{"compound": "clean Rh(111)", "system": "surface Rh atom (bonded to 9 Rh, and to O of the adsorbate; 0.1 Å above the adsorbate-free surface's top heavy atom; one of 4 alike) beside reacted RuO4 (split into O3Ru (on Rh) and O (on Rh)), coverage 1.01 per nm²", "method": "PBEsol ΔSCF on r2SCAN+rVV10 geometries", "remark": "its lab check passed, but had no case like this; other products may be lower", "core-level Rh 3d5/2 binding energy (from the Fermi level, calibrated to one measured line) [eV]": 307.16, "core-level Rh 3d5/2 binding-energy shift (relative to the substrate's own line) [eV]": -0.05}